Simulation summary

* gas-phase ligand exchange between TaF5 and AlH3 to form TaHF4 and AlH2F: PW6B95-D3(BJ)//ωB97X-D3(BJ) (remark: not checked against measurements) reaction enthalpy ΔH_r (298 K) -17.7 kJ/mol
* ligand-exchange reaction Pt(acac)2(g) + Zn(C2H5)2(g) → Pt(C2H5)(acac)(g) + Zn(C2H5)(acac)(g), acac: acetylacetonate: ωB97M-V//ωB97X-D3(BJ) (remark: not checked against measurements; a species has a lower, rearranged form) reaction enthalpy ΔH_r (298 K) -29.0 kJ/mol, Gibbs free energy of reaction at 100 °C and 1 bar -36.5 kJ/mol, Gibbs free energy of reaction at 200 °C and 1 bar -38.8 kJ/mol, Gibbs free energy of reaction at 300 °C and 1 bar -41.2 kJ/mol, Gibbs free energy of reaction at 400 °C and 1 bar -43.7 kJ/mol
* silylation channel of the gas-phase InCl3 + SiHCl3 reaction leading to In(SiCl3)Cl2 + HCl: ωB97M-V//ωB97X-D3(BJ) (remark: not checked against measurements) reaction enthalpy ΔH_r (298 K) 69.2 kJ/mol, Gibbs free energy of reaction at 100 °C and 1 bar 72.3 kJ/mol, Gibbs free energy of reaction at 200 °C and 1 bar 74.0 kJ/mol, Gibbs free energy of reaction at 300 °C and 1 bar 75.8 kJ/mol, Gibbs free energy of reaction at 400 °C and 1 bar 77.5 kJ/mol
* gas-phase reaction BH2(vinyl) → BH3 + C2H2: r2SCAN-D4//PBE0-D3(BJ) (remark: not checked against measurements) ΔrH(298 K) 221.4 kJ/mol
* the gas-phase reaction InMe2Cl + H2O → InMeCl(OH) + CH4: ωB97M-V//PBE0-D3(BJ) (remark: not checked against measurements) ΔrH(298 K) -49.6 kJ/mol, Gibbs free energy change of the reaction at 298 K and 1 bar -46 kJ/mol, Gibbs free energy change of the reaction at 500 K and 1 bar -44 kJ/mol, Gibbs free energy change of the reaction at 700 K and 1 bar -42 kJ/mol
* gas-phase reaction CH3NHCHCH2 → CH3NCHCH2 + H: r2SCAN+rVV10//PBE0-D3(BJ) (remark: not checked against measurements) heat of reaction, ΔH, at 298 K 336.1 kJ/mol
* gas-phase reaction WCl5 + N2H4 → W(NH2NH)Cl4 + HCl: CCSD(T)//ωB97X-D3(BJ) (remark: the same calculation in ωB97M-V missed its lab check on transition metals' reaction enthalpies; strong spin-orbit coupling is left out) reaction enthalpy ΔH_r (298 K) -58.9 kJ/mol
* gas-phase reaction NbI5 + NH3 → NbI4(NH2) + HI: ωB97M(2)//PBE0-D3(BJ) (remark: not checked against measurements) ΔrH(298 K) 36.7 kJ/mol
* gas-phase protolysis Pt(MeCp)(CH3)3 + N2H4 → Pt(NH2NH)(MeCp)(CH3)2 + CH4: PBE0-D3(BJ)//ωB97X-D3(BJ) (remark: the same calculation in ωB97M-V missed its lab check on transition metals' reaction enthalpies) reaction enthalpy ΔH_r (298 K) -5.8 kJ/mol
* the gas-phase abstraction Ir(EtCp)(chd) + H → Ir(cyclo[C(CH2CH2)CHCHCHCH])(chd) + H2, chd: 1,3-cyclohexadiene: ωB97M-V//ωB97X-D3(BJ) (remark: this method missed its lab check on transition metals' reaction enthalpies) reaction enthalpy ΔH_r (298 K) -8.3 kJ/mol, Gibbs free energy of reaction at 100 °C and 1 bar -17.3 kJ/mol, Gibbs free energy of reaction at 200 °C and 1 bar -20.2 kJ/mol, Gibbs free energy of reaction at 300 °C and 1 bar -23.3 kJ/mol, Gibbs free energy of reaction at 400 °C and 1 bar -26.4 kJ/mol
* gas-phase reaction dmbd → CH3C(CH2)C(CH2)CH2 + H, dmbd: 2,3-dimethylbutadiene: r2SCAN+rVV10//PBE0-D3(BJ) (remark: not checked against measurements) heat of reaction, ΔH, at 298 K 355.8 kJ/mol
* gas-phase reaction InMe2(dmp) + H2O → InMe2(OH) + NMe2Pr, dmp: 3-dimethylaminopropyl: r2SCAN-D4//PBE0-D3(BJ) (remark: not checked against measurements) ΔrH(298 K) -10.1 kJ/mol